DFT results

Y6Ir3CoNi2Zn3 (Imm2, No. 44), -2.25% uniaxial strain along [001], other dimensions held
functional: r²SCAN
calculated band gap: 0.00 eV

theta-TaN (P-6m2)
functional: HSE03
calculated band gap: 0.00 eV
expt.: TaN (ε, hexagonal, P-62m): band gap 0 eV (a metal, no gap)

Sn2STe (R-3m, No. 166)
functional: r2SCAN+rVV10
calculated band gap: 0.00 eV

Co-Pt-Rh compound Co2Pt2Rh3 (R3m, No. 160)
functional: r²SCAN
calculated band gap: 0.00 eV